[HSE06 with r2SCAN's spin-orbit shift] PtO2 on SnS2: theoretical band gap of SnS2 = 2.46 eV, theoretical band gap of PtO2 = 3.43 eV
[r2SCAN+rVV10 with HSE06 band edges] Ni(001) on Li2SiO3(100) (lithium metasilicate structure): n-type SBH = 2.90 eV
[r2SCAN+rVV10 with HSE06 band edges] Cmcm TiSi2(021) on a Pnma YAlO3(100) substrate, lattice match 2 (remark: this method failed a lab check: a barrier's change between two metals on one substrate): n-type SBH = 2.92 eV, p-type SBH = 4.43 eV
[r2SCAN+rVV10] P6_3/mmc WB2(0001) grown on P6_3/mmc RhTe(10-11): interface separation energy = 3.15 J/m², shortest interfacial contact distance = 2.51 Å, contact potential = 0.385 eV